| Crystal | Symmetry | Case | Theory | Calculated bandgap [eV] |
|---|---|---|---|---|
| Ba3RhC3N3 | P63/m | at 8 GPa | r2SCAN+rVV10 | 0.55 |
| CaGaAsO | P63mc | +1.5% [0001]/[1-100] shear strain | HISS | 2.83 |